First-principles data

[r2SCAN] AgCa2F6 (#2): mean phonon frequency (Ag) = 145 cm-1, mean phonon frequency (Ca) = 224 cm-1, mean phonon frequency (F) = 266 cm-1
[r2SCAN+rVV10] Ca6Se5S (#12): mean phonon frequency (Ca) = 181 cm-1, mean phonon frequency (Se) = 133 cm-1, mean phonon frequency (S) = 203 cm-1